Calculated properties

Calculations on Ga substituting for Cd in UCdO4 in R-3m (1 in 4) with PBEsol+SOC (remark: doubtful: the moment doesn't fit the electron count, so bands are partly filled on this k-mesh) yield a total spin magnetic moment of the cell of 0.771 Bohr magnetons, a maximum atom-resolved spin moment of 0.237 Bohr magnetons and a maximum magnitude of the site-projected orbital moment of 0.395 Bohr magnetons.